First-principles data

DFT (r2SCAN) run on monoclinic TaThGaO₆ in Cm finished: average volume per atom = 13.4 Å³ per atom
r²SCAN+rVV10 run on CuGa in Pm-3m finished: ρ = 8.29 g/cm^3, energy relative to competing phases = 156 meV atom⁻¹, cohesive energy of the solid = 3.54 eV/atom, density of states at the Fermi energy = 0.32 per eV per atom
r²SCAN+U run on dwornikite (NiSO₄·H₂O) finished: ρ = 3.34 g/cm^3, energy relative to competing phases = -32 meV atom⁻¹ [expt.: density = 3.357 g/cm³ (monoclinic, 293 K, X-ray density, powder X-ray diffraction)]
RPBE against the same mixture run on Au3AsSe3 in R3c, compare: mixture finished: RPBE formation energy with respect to the mixture of competing phases = 82 meV atom⁻¹